{"formula": "Pd3Al2", "sg": "I4/mmm, no. 139", "xc": "GGA-PBEsol", "bulk modulus B [GPa]": 173}
{"formula": "PtPd2Ga", "sg": "Fmmm", "xc": "PET-MAD-S 1.6 (machine-learned potential)", "bulk modulus B [GPa]": 168}